Computed values

| Formula | Symmetry | Case | Theory | Remark | γ$_{surf}$ [J/m2] |
|---|---|---|---|---|---|
| V3WRe4OsAl | I4/mmm | (001) surface | r2SCAN | - | 3.45 |
| Sn$_9$Sb$_6$OSe$_2$ (10$\bar{1}$) surface | Cm, monoclinic | - | r2SCAN | perhaps lowered by a distortion | 0.37 |